First-principles data

Task: estimate the r2SCAN+rVV10 result for the reaction O-H* + O-Ti(OEt)3* → (O)2Ti(OEt)2* + EtOH (later ligand exchange; following O-H* + Ti(OEt)4 → O-Ti(OEt)3* + EtOH; the grafted Ti is bonded to one O of the surface) on amorphous SiO2 with 4.1 OH per nm² (1.45 nm² cell) (remark: this method missed its lab check on barriers; may be largely strain; one patch of a glass that a learned potential made).
Answer: activation barrier 0.58 eV, reverse barrier (from the adsorbed products) 0.54 eV and overall barrier (largest rise from any state to a later one, desorption included) 1.15 eV

Q: What does harmonic transition-state theory on optB88-vdW//rev-vdW-DF2 give for Rh(CH2CHCH2)2(CH2CHCH)* → Rh(CH2CHCH2)2* + CH2CHCH* on Rh(100) (remark: the same calculation in rev-vdW-DF2 missed its lab check on barriers; the path may not begin at the reactant's pose)?
A: The log10 of the backward rate constant in s⁻¹ (300 °C, per site at unit coverages) is 8.9.

Q: What does optB88-vdW//rev-vdW-DF2 give for the elementary step NiCl2* → NiCl* + Cl* on NiSi(111) (Ni/Si termination, H precoverage 2.6 nm⁻²) (1.16 nm² of surface per periodic cell) (remark: this method puts whole depositions too far uphill; the layer rearranges into a higher form than its reference, and a lower one may exist; it may split as it lands)?
A: The reaction energy (each species adsorbed separately) is -0.21 eV.

Q: What does DD-r2SCAN give for Ir_Ga in zinc-blende GaAs (spin magnetic moments of 2 and 3 μB in charge states 0 and -1, respectively) (remark: the spin is unsure; the carrier changes its orbital on the way; from an extrapolated curve; such barriers missed their lab check, and real ones can be far lower)?
A: The classical capture barrier from the configuration-coordinate curves (hole capture at charge -1) is 1.02 eV.

Q: What does r²SCAN give for a pair of substitutional silver (replacing molybdenum) and interstitial oxygen atoms in Mo (Im-3m) (108-site cell, d_pair = 2.61 Å, 2 host neighbors in common, CN(O–Mo) = 5) (remark: not checked against measurements; the interaction reaches far, so further shells and periodic images may matter)?
A: The binding energy (positive if they attract) is 0.625 eV.

Q: What does r²SCAN give for an O atom (bonded to 1 In, 1 Ga and 2 Zn; 3.31 Å from the defect) at an O vacancy holding one H (charge +1; as H on metal; the missing O was bonded to 1 In, 2 Ga and 1 Zn; nearest metals Ga at 2.0 Å, Zn at 2.1 Å, In at 2.3 Å, Ga at 2.4 Å and Ga at 3.4 Å) in amorphous InGaZnO_x (In/Ga/Zn molar ratio 2/3/1) (remark: such values missed their lab check; a learned potential made the glass; includes a lasting rearrangement of the glass)?
A: The quadrupole coupling C_Q of ¹⁷O is -1.44 MHz and the field-gradient asymmetry η is 0.40.

Q: What does PBEsol give for a single Ge adatom on clean InP(110) (remark: not checked against measurements)?
A: The adsorption energy from the free atom (negative if bound) is -2.872 eV.

Q: What does r²SCAN give for PdSi (Pnma) (MnP-type phase, cell edges b < a < c, stretched along [001] with zero transverse and shear stresses)?
A: The stiffness of the softest long-wavelength acoustic wave (at 12.5% tensile strain) is 10.7 GPa.

Task: estimate the rev-vdW-DF2 result for an ordered monolayer of the carboxylic acid C12H24O2 (R-COOH → RCOO* + ½ H2, R = undecyl) on bare Ta(110) (5.21 molecules per nm², 2 per cell) (remark: this kind of calculation missed its lab check; such tilts were far too large; a carboxylate has bent over, and binds through its carbon too).
Answer: mean tilt of the tails from the surface normal 26.5 degrees

Task: estimate the LDA result for (In, F) co-doped rutile TiO2 with 1 In replacing Ti and 1 F replacing O in 16 formula units (lowest-energy configuration in the search, zero-stress geometry, symmetry Cm, a ≤ b along the parent rutile axes) (remark: not checked against measurements; functionals disagree on how polar it is; undoped rutile TiO2 comes out much too soft; includes local shifts around the defects).
Answer: mean polar displacement of Ti along a 0.012 Å, mean polar displacement of Ti along b 0.012 Å and mean polar displacement of Ti along c 0.019 Å

Q: What does r2SCAN+rVV10 on rev-vdW-DF2 geometries give for an ordered monolayer of the sulfonic acid C6H6O3S (R-SO3H → RSO3* + ½ H2, R = phenyl) on bare Cu(100) (4.51 molecules per nm², 2 per cell) (remark: not checked against measurements)?
A: The reaction energy per molecule (from the uncoated surface and the gas, negative if favourable) is -2.02 eV and the work function of the uncoated surface is 4.65 eV.

Q: What does HSE06 give for Cr on Zr's site in monoclinic ZrO2 (P21/c) (charge -2, spin 2, about C1 symmetry, nucleus: O with 3 Zr at 2.06 to 2.18 Å, 2.8 Å from the atom with the most spin)?
A: The net p spin on the atom (in its PAW sphere) is 0.009 electrons.

Task: estimate the rev-vdW-DF2 result for Ir(C2H4)* on Ir(100) (remark: this method missed its lab check).
Answer: formation energy (against Ir(s), CH4(g) and H2(g)) 1.27 eV

Q: What does DD-PBE0 on HSE06 geometries give for Be on C's site next to Sn on C's site in C (Fd-3m) (charge +1, spin 1/2, about Cs symmetry, nucleus: C with 3 C at 1.50 to 1.52 Å and 1 Sn at 2.00 Å, with the most spin, mean of 2 alike)?
A: The isotropic ¹³C hyperfine coupling a is 27.1 MHz, the axial ¹³C hyperfine coupling b (A∥ = a + 2b) is 21.9 MHz and the net spin on the atom (in its Voronoi cell) is 0.178 electrons.

Task: estimate the rev-vdW-DF2 result for HfH(NH2)Cl* dissociation to Hf(NH2)Cl* + H* on the HfN(100) surface exposing both Hf and N (remark: this method puts whole depositions too far uphill).
Answer: reaction energy (each species adsorbed separately) 0.36 eV

Q: What does HSE06 on r2SCAN geometries give for a Zn atom (bonded to 4 O at 1.85 to 2.03 Å) in a-Ga-Zn-O (cation ratio Ga:Zn = 1:1) (defect-free, melt-quenched sample 7) (remark: such values missed their lab check; a learned potential made the glass)?
A: The quadrupole coupling C_Q of ⁶⁷Zn is -24.5 MHz.

Task: estimate the CCSD(T)//ωB97X-D3(BJ) result for the gas-phase dissociation Ta(SiH3)F4 → TaF4 + SiH3 (remark: not checked against measurements).
Answer: bond dissociation energy at 0 K 2.31 eV

Q: What does rev-vdW-DF2//r2SCAN+rVV10 give for the reaction O-H* + V(NMe2)4 → O-V(NMe2)3* + HNMe2 (first ligand exchange) on m-HfO2(-111) surface with mixed hydroxylation, 2.3 bridging and 2.3 terminal OH per nm² (cell cross-section 1.31 nm² parallel to the surface) (remark: r2SCAN+rVV10 missed its lab check on barriers; a lower path may exist)?
A: The activation barrier (from the adsorbed state) is 0.27 eV, the transition-state energy (relative to the separated reactants) is -0.81 eV and the reverse barrier (from the adsorbed products) is 0.87 eV.

Q: What does r²SCAN give for an O atom (bonded to 1 Ga and 2 Zn; 3.65 Å from the defect) at an O vacancy holding one H (charge +1; as H on metal; the missing O was bonded to 1 Ga and 2 Zn; nearest metals Ga at 1.9 Å, Zn at 1.9 Å, Zn at 2.5 Å, Ga at 3.3 Å and Zn at 3.4 Å) in amorphous In-Ga-Zn oxide (In:Ga:Zn = 1:1:2) (remark: such values missed their lab check; a learned potential made the glass)?
A: The quadrupole coupling C_Q of ¹⁷O is -3.28 MHz and the field-gradient asymmetry η is 0.81.

Task: estimate the PBE0-D3(BJ) on r2SCAN+rVV10 geometries result for the reaction Hf-O + H2S → Hf-SH + H-O of one molecule with one Hf-O bond in HfSiO4 (amorphous) (for a single site chosen for its low-energy transition state, bond length 2 Å, the Hf under attack bound to 6 O and the departing O to 1 Si and 1 Hf at 164° to that bond) (remark: barely checked against measurements; a learned potential made the glass; other bonds change too; probably about 0.2 eV too low, to judge by coupled cluster on molecules; the search is unsure in glasses with a metal; the attacked bond doesn't fully break; a higher saddle may lie on the way).
Answer: transition-state energy (relative to the free gas and the empty glass) -0.37 eV and activation barrier (from the molecule's lowest state beside the bond) 0.74 eV

Task: estimate the DD-PBE0 on HSE06 geometries result for Re_Ti in tetragonal TiSrO3 (I4/mcm) (charge 0, spin 3/2, about C4h symmetry, nucleus: Ti with 6 O at 1.93 to 1.96 Å, 3.92 Å from the atom with the most spin, mean of 6 alike) (remark: hardly checked against measurements for such a metal; some of the distortion may be the host's own; the orbital term is left out, and may be large).
Answer: axial ⁴⁷Ti hyperfine coupling b (A∥ = a + 2b) -0.15 MHz

Task: estimate the LAK on r2SCAN geometries result for Se-doped cubic BN (F-43m) with 1.56% of the N sites substituted (1.3×10²¹ cm⁻³) (periodic neutral impurities, r2SCAN lattice of the undoped host, spin-orbit coupling neglected) (remark: not checked against measurements).
Answer: dopant scattering potential for electrons (rms matrix element times cell volume, between states 1.74 Å⁻¹ apart and 0.00 eV from the band edge) 57 eV Å³

Q: What does optB86b-vdW give for the AbbA CaB-stacked SnSSe/GaSe heterobilayer with SnSSe on top, ordered S-Sn-Se from the bottom (atomic planes listed from the bottom, A/B/C for anions, layers strained to share one in-plane unit cell) (remark: not checked against measurements; sensitive to the choice of valence shells)?
A: The energy relative to AbbA BcA stacking is 9.16 meV per unit cell and the interlayer spacing between the facing atomic planes is 3.067 Å.

Task: estimate the r²SCAN result for interstitial N in HfZrO4 (Pc) (net spin 1 μB at charge -2 and 0 μB at charge -3) (remark: one charge is never the lowest (negative U); the same atoms are lower as another defect; the host also self-traps holes; such energies were too low in their lab check).
Answer: vertical emission energy if radiative (hole capture at charge -3) 0.74 eV and vertical photoionization energy (hole release from charge -2) 3.60 eV